Computed values

r2SCAN+SOC gives the (100) facet of Hf$_2$Ti$_2$BiSb [I4mm, no. 107] (film 5.9 angstroms in thickness) (remark: doubtful: it includes the strain energy of another functional's geometry) a surface energy σ of 1.60 J/m².
DFT-r2SCAN predicts that Hf$_6$RuAl$_2$ [P$\bar{6}$2m, no. 189] has a DOS near E$_F$ (about ±0.4 eV) of 0.887 states/eV per atom.
rigid-ion Morse (force field) gives Si$_3$Ge$_5$O$_{16}$ [P1, no. 1] a cell volume per atom of 13.2 Å³/atom.
DFT-r2SCAN predicts that the (001) facet of La$_2$GaN$_3$ [C2/c, no. 15] (film 11.9 angstroms in thickness) has a surface energy σ of 1.36 J/m².
DFT-HSE06 gives the (001) surface of Pt5P2 [C2/c] (7.3 Å film) (remark: doubtful: it includes the strain energy of another functional's geometry) a surface energy σ of 1.44 J/m².
AM05 predicts that La substituting for Ca (next to 8 Ag) in Ca3Ag2Ga [P4/mmm] (16.7% La) has a DOS near E$_F$ (about ±0.4 eV) of 0.664 states/eV per atom.
r2SCAN+SOC predicts that the (100) facet of HfZrNb$_2$Sn$_2$ [I4mm, no. 107] (film 8.0 angstroms in thickness) (remark: doubtful: it includes the strain energy of another functional's geometry) has a surface energy σ of 2.05 J/m².
mTASK gives gallium incorporated on the titanium sublattice in CsNaTiO$_3$ [Cmcm, no. 63] (1 of 8 replaced) a total spin magnetic moment of the cell of 1 μ_B and a maximum site-projected spin moment of 0.772 μ_B.